Calculated properties

a-HfO2 (6.7 OH/nm²), reaction [C5H13O2Si]* + Ru(tmm)(CO)3 → [C5H13O2Si]Ru(tmm)(CO)2* + CO (Ru(tmm)(CO)3 = tricarbonyl(trimethylenemethane)ruthenium) at a full inhibitor layer of trimethoxy(propyl)silane (bound by Si(nPr)(OMe)3 + H* → SiC5H13O2* + CH4O; 2.5 per nm²), less one molecule per cell,, supercell area 1.19 nm², p_gas = 10 Pa; transition-state theory on rev-vdW-DF2//r²SCAN+rVV10 (remark: not checked against measurements; an unconfirmed saddle; one patch of a glass that a learned potential made; with estimated vibrations); log10 of the net rate per site in s⁻¹, ignoring competing reactions (150 °C): -17.2; log10 of the net rate per site in s⁻¹, ignoring competing reactions (250 °C): -14.3; log10 of the net rate per site in s⁻¹, ignoring competing reactions (350 °C): -12.2
clean Cu(111), reaction SiMe(NMe2)3 → SiMe(NMe2)2* + NMe2* (SiMe(NMe2)3 = tris(dimethylamino)(methyl)silane), supercell area 0.88 nm², p_gas = 10 Pa; transition-state theory on optB88-vdW//r²SCAN+rVV10 (remark: r2SCAN+rVV10 missed its lab check on sticking probabilities; crowded by its periodic images; the product can fall back, so it assumes a further step that takes 1 s; with estimated vibrations); log10 of the net rate per site in s⁻¹, ignoring competing reactions (150 °C): -11.3; log10 of the net rate per site in s⁻¹, ignoring competing reactions (250 °C): -11.8; log10 of the net rate per site in s⁻¹, ignoring competing reactions (350 °C): -12.2; log10 of the net rate per site in s⁻¹, ignoring competing reactions (450 °C): -12.5
a-SiO2 (4.1 OH/nm²), reaction O-H* + WCl5 → O-WCl4* + HCl at a full inhibitor layer of bis(dimethylamino)dimethylsilane (bound by SiMe2(NMe2)2 + H* → SiC4H12N* + C2H7N; 2.1 per nm²), less one molecule per cell,, supercell area 1.45 nm², p_gas = 10 Pa; transition-state theory on optB88-vdW//r²SCAN+rVV10 (remark: not checked against measurements; one patch of a glass that a learned potential made; the reference layer relaxed to a lower form; the slab has a lower form; with estimated vibrations); log10 of the net rate per site in s⁻¹, ignoring competing reactions (250 °C): 0.1; log10 of the net rate per site in s⁻¹, ignoring competing reactions (400 °C): -0.1; log10 of the net rate per site in s⁻¹, ignoring competing reactions (550 °C): -0.1
a-Si3N4 slab terminated by NH2 (4.3 nm⁻²) and NH (4.3 nm⁻²), reaction N-H* + HfCl4 → N-HfCl3* + HCl at a full inhibitor layer of 1,2-ethanedithiol (bound by ethanedithiol + NH2* → C2H5S2* + NH3; 3.4 per nm²), supercell area 1.16 nm², p_gas = 10 Pa; transition-state theory on HSE06-D3(BJ)//r²SCAN+rVV10 (remark: not checked against measurements; from a constrained structure, not a true saddle; its edge-sharing tetrahedra may be unusually reactive; one patch of a glass that a learned potential made; the reference layer relaxed to a lower form; the slab has a lower form; with estimated vibrations); log10 of the net rate per site in s⁻¹, ignoring competing reactions (150 °C): -10.2; log10 of the net rate per site in s⁻¹, ignoring competing reactions (250 °C): -7.4; log10 of the net rate per site in s⁻¹, ignoring competing reactions (350 °C): -6.4